Simulation summary

Calculations on the P63mc phase of ZnO incorporating 2.6×10²¹ Tl atoms per cm³ in place of 6.25% of its Zn atoms (periodic dopants in the neutral charge state, lattice vectors of the r2SCAN-relaxed undoped host, spin-orbit effects omitted) with LAK on r2SCAN geometries (remark: not checked against measurements; one dopant per cell can't show mixed charge states) yield a ratio of free-electron concentration to dopant concentration of 1.

With HISS, we obtain for a Va_Ti center in rutile titanium dioxide (M_tot = 2 μ_B at q = 0, M_tot = 1 μ_B at q = -1) (remark: one charge is never the lowest (negative U); depends on the cell's size; the host also self-traps holes; such values missed their lab check) a vertical photoionization energy for hole emission from charge state 0 of 3.73 eV.

Calculations on an N atom (bonded to 2 C and Sn; one of 2 alike) of intact adsorbed Sn(NMe2)4 on hydroxylated (-111) face of monoclinic-phase ZrO2 bearing 4.5 bridging OH groups per square nanometer (adsorbate coverage of 0.75 per nm²) with r2SCAN+rVV10 (remark: a bond of the surface opens) yield a shortest N-C bond distance of 1.44 Å, a longest N–C bond length of 1.45 Å, a N–Sn bond length of 2.10 Å and a height z (z = 0 at the top heavy atom of the adsorbate-free surface) of 3.3 Å.

Calculations on an As_i center in GeSi3 in P-4m2 (ordered phase of the alloy) with DD-RSH-CAM (remark: a lower state may be missing; a charge may not be stable; this method missed its lab check) yield a transition level ε(0/−) measured down from the CBM of 0.30 eV.

With harmonic transition-state theory on optB88-vdW//rev-vdW-DF2, we obtain for the reaction Co(tmeda)Cl2* → Co(tmeda)Cl* + Cl* on Si-terminated CoSi2(111) precovered with 8.1 H per nm² (1.49 nm² cell, tmeda: tetramethylethylenediamine) (remark: the same calculation in rev-vdW-DF2 missed its lab check on clean surfaces' barriers; the layer has a lower arrangement that the search missed; the barrier may be far too high, as the path may not begin at the reactant's lowest pose; the barrier may be far too high, as the top wasn't joined to the reactant; no saddle, as the path falls straight to the products; may be too fast, as any rise to the separated fragments isn't counted) a common logarithm of the reaction probability per surface collision from the gas phase at 300 °C, layer blocking not included of 0.0.

With r2SCAN ΔSCF on HSE06+D3(BJ) geometries, we obtain for a Hf atom (bonded to 7 O at 2.01 to 2.73 Å; 2.5 Å from the defect's centre; 5.3 Å into the amorphous HfO2 from the interface) at an O vacancy (charge +2; 5.1 Å into the amorphous HfO2 from the interface) in a stack of single-layer MoS2 with an amorphous HfO2 overlayer (remark: atoms' shifts narrowly missed their lab check; one small model of the interface; includes a wider rearrangement of the stack; the frozen core made Hf's shifts 21% too large in test molecules) a ΔEB(Hf 4f) relative to the same atom in the defect-free system of 0.61 eV.

Calculations on a freestanding (0001) thin film (t = 3.02 nm) of molybdenum phosphide in P-6m2 (thickness 19 atomic layers, two Mo-terminated surfaces, plus an ordered top-side O adlayer, areal density 5.5 at./nm²) with r²SCAN yield a DOS(EF) normalised by the number of atoms in the conductor of 0.456 states/(eV atom).

With HSE, we obtain for Ca on Al's site next to Zr on Al's site in wurtzite AlN in P63mc (charge -1, spin 1/2, about Cs symmetry, nucleus: Al with 4 N at 1.89 to 1.90 Å, 5.29 Å from the atom with the most spin) (remark: the isotropic part lacks core polarization) a ²⁷Al isotropic hyperfine coupling constant of 7.02 MHz and a ²⁷Al dipolar hyperfine coupling b (A∥ = a_iso + 2b) of 0.40 MHz.

Calculations on cleavage through a sheet of Re on Rh sites in the (111) plane of Rh in Fm-3m (4.0 Re per nm² or 1 per 4 primitive cells of the plane, neutral cell, cut between atomic planes 2.19 Å apart) with r²SCAN (remark: r2SCAN probably overstates the clean faces' magnetism) yield a maximum local magnetic moment at a rigid opening of 1.4 Å of 0.39 μB, a maximum local magnetic moment at a rigid opening of 2.2 Å of 0.47 μB and a largest local moment μ_max in the unrelaxed, widely separated halves of 0.44 μB.

Calculations on an O atom (bonded to 3 Hf at 2.05 to 2.14 Å; 0.4 Å from the defect's centre; 3.2 Å into the monoclinic HfO2 from the interface) at an O vacancy (charge +2; 3.5 Å into the monoclinic HfO2 from the interface) in a stack of layer of (001)-oriented m-HfO2 with an amorphous SiO2 underlayer with HSE (remark: one small model of the interface; atoms move off their sites; the defect has rebonded away from its first site) yield a ground-state IAO charge of O of -0.78 e.

With RPBE-D3(0) on r2SCAN+rVV10 geometries, we obtain for one Ar atom on free-standing graphene with a four-atom hole (one C and its three neighbours) (remark: r2SCAN+rVV10 missed its lab check on the few such cases measured; partly strain, at r2SCAN+rVV10's lattice constant) an energy at the top of the permeation barrier, measured from the gas-phase level of 5.87 eV.

With r²SCAN, we obtain for one Cl atom captured by the C monovacancy in hafnium carbide in Fm-3m (remark: not checked against measurements) a base-10 logarithm of the number of vacancies per host atom needed to bind half of the chlorine atoms at 100 °C of -70.8, a base-10 logarithm of the number of vacancies per host atom needed to bind half of the chlorine atoms at 400 °C of -38.7 and a base-10 logarithm of the number of vacancies per host atom needed to bind half of the chlorine atoms at 800 °C of -23.8.

Calculations on Mg on Si's site at the C core of the Frank partial of vacancy type in SiC in P63mc (4H polytype, Burgers vector 1/4[0001], line along ⟨11-20⟩, fault plane (0001), lowest core structure found, one defect per 12.3 Å of line) with r²SCAN (remark: this method missed its lab check in Si; the clean core has a lower form, which was corrected for; the core shifts or is rebuilt, so it depends on the defects' spacing) yield an Eb to the dislocation (Eb > 0 attractive), EF − E_VBM = 0.57 eV of 3.78 eV and an Eb to the dislocation (Eb > 0 attractive), EF − E_VBM = 1.74 eV of 1.99 eV.

Calculations on [WOCl(OH)2(H2O)2](aq) + e⁻ ⇌ [WCl(OH)4(H2O)]⁻(aq) with ωB97M-V/C-PCM//B3LYP-D4 with no outer waters and a literature proton hydration energy (remark: the same calculation in ωB97M-V/SMD missed its lab check) yield a standard electrode potential relative to the standard hydrogen electrode (SHE) of -0.86 V.

With HSE, we obtain for Mg_Hf-Ti_Hf in HZO in Pc (polar orthorhombic phase, Hf and Zr in alternate (001) planes, charge -1, spin 1/2, about C1 symmetry, nucleus: O with 2 Zr at 2.04 to 2.15 Å and 1 Hf at 2.15 Å, 2.81 Å from the atom with the most spin) (remark: this charge is never the stable one) a ¹⁷O principal hyperfine coupling constant (smallest in magnitude) of -0.89 MHz, an oxygen-17 hyperfine interaction tensor eigenvalue with the middle absolute value of -0.98 MHz, a largest-magnitude principal value of the ¹⁷O hyperfine tensor of -13.3 MHz and a core-polarisation term of the isotropic ¹⁷O HFCC of 3.22 MHz.

Calculations on Hf0.5Zr0.5O2, polar orthorhombic phase (Pca21) (ε = -2% (biaxial), (011) film, Hf16Zr16O64 SQS supercell, uniform P reversal along the tetragonal-mediated path) with LDA (remark: not checked against measurements) yield a ΔEsw (switching barrier) of 51.1 meV per formula unit and a half the switched polarization along c of 60.1 μC cm⁻².

With LAK on r2SCAN geometries, we obtain for an In atom (bonded to 6 O; to 7 O without the defect; 3.11 Å from the defect) at an O vacancy (charge 0; the missing O was bonded to 2 In and 1 Ga; nearest metals In at 1.4 Å, In at 2.3 Å, Ga at 2.4 Å, In at 3.1 Å and Zn at 3.2 Å) in a-InGaZnO4 cooled at a rate of 3 × 10¹² K/s (remark: such values missed their lab check, which had only other elements; a learned potential made the glass; the sign means little, as η is near 1) a C_Q(¹¹⁵In) of -161 MHz.

Calculations on the reaction I* + H* → HI(g) (recombinative desorption) at the two atoms of one dimer (Ge-I and Sn-H) on H-terminated Ge(001)-(2×1) except at the reaction site (A = 2.56 nm² per surface cell) with HSE06-D3(BJ)//r2SCAN+rVV10 (remark: r2SCAN+rVV10 missed its lab check on barriers) yield an Ea of 1.60 eV, a reverse activation barrier measured from the adsorbed final state of 0.02 eV and an overall energy barrier including desorption (largest rise from any state to a later one) of 2.14 eV.

Calculations on an O atom (bonded to 2 In and 2 Ga; 3.43 Å from the defect) at interstitial H (charge +1; as a hydroxyl; nearest metals Ga at 2.6 Å, In at 2.7 Å, In at 2.8 Å, In at 2.8 Å and Ga at 3.1 Å) in amorphous indium-gallium oxide (2:1 In:Ga) with HSE06 on r2SCAN geometries (remark: such values missed their lab check; a learned potential made the glass; the sign means little, as η is near 1) yield a ¹⁷O QCC (C_Q) of 1.65 MHz.

With rev-vdW-DF2, we obtain for OH adsorbed on the Ir(211) surface with 1.6 preadsorbed Cp ligands per nm² (in-plane cell area 1.82 nm²) a q_ads (Bader) of -0.43 e, an adsorption-induced work function shift Δφ of -0.02 eV and a harmonic ν_max of the adsorbate of 3578 cm⁻¹.

Calculations on an O atom (bonded to 1 In and 2 Ga; 3.19 Å from the defect) at an O vacancy (charge 0; the missing O was bonded to 3 In and 1 Ga; nearest metals In at 1.7 Å, In at 2.0 Å, In at 2.4 Å, Ga at 2.4 Å and Ga at 3.4 Å) in amorphous indium-gallium oxide (1:1 In:Ga) with r²SCAN (remark: not checked against measurements; a learned potential made the glass; with the core hole its sign may differ) yield an O 1s XPS binding energy shift (initial-state approximation) referenced to the mean of all O sites in the defect-free film of 0.36 eV and an O 1s binding energy shift in the initial-state approximation, relative to the same atom without the defect of 0.13 eV.

Calculations on an intermediate of the gas-phase ligand exchange Rh(acac)(cod) + BCl3 → Rh(cod)Cl + BCl2OC(CH3)(CHC(CH3)(O)) (singlet, with both the old and the new bonds; acac: acetylacetonate, cod: 1,5-cyclooctadiene) with ωB97X-D3(BJ) yield a B–O distance (bond formed in the reaction) of 1.47 Å and a Mayer bond index of the B-O bond that the reaction creates of 0.83.

With r2SCAN on HSE06 geometries, we obtain for C_O-Sc_Hf in monoclinic hafnium oxide in P21/c (charge +2, spin 1/2, on the O site with 3 Hf at a mean 2.08 Å, about C1 symmetry, nucleus: C with 2 O at 1.37 to 1.42 Å, 2 Hf at 2.29 to 2.44 Å and 1 Sc at 2.65 Å, part of the defect and with the most spin) a ∫(ρ↑ − ρ↓) dV over the atom's Voronoi cell of 0.532 electrons.

Calculations on an In atom (bonded to 6 O; 3.71 Å from the defect) at interstitial H (charge -1; as a hydroxyl; nearest metals In at 2.7 Å, Zn at 2.7 Å, Zn at 2.7 Å, Ga at 2.9 Å and Zn at 3.0 Å) in amorphous indium gallium zinc oxide with an atomic ratio of In:Ga:Zn = 2:1:2 with r²SCAN (remark: such values missed their lab check, which had only other elements; a learned potential made the glass; metals trap two of the electrons, and in HSE06 such forms are almost never as stable as charge +1; includes a lasting rearrangement of the glass) yield a C_Q(¹¹⁵In) of 157 MHz and a quadrupolar asymmetry of 0.57.